Calculated properties

## aqueous-phase Si–N bond breaking by H3PO4 in silicon nitride modeled by the SiF3-NHSiH3 cluster, etchant 1 mol dm⁻³, 1 additional explicit solvent water, associative mechanism
ωB97M-V/SMD//B3LYP-D4 results
remark: this method missed its lab check
relative free energy ΔG of the adduct INT3 at 25 °C with the separated reactants as reference: -29.9 kJ/mol
G(TS4) − G(separated reactants), Si-N breaks, 2 H transfers, 25 °C: 20.7 kJ/mol
Gibbs free energy change from the separated reactants to the product complex at 25 °C: -51.5 kJ/mol